Computed values

formula	space group	method	mean distance between the bismuth site and the 6 closest atoms [Å]
SbNb2BiO10	#6	r2SCAN meta-GGA	2.149
InBiOF5	C2/m	DFT (PBEsol)	2.169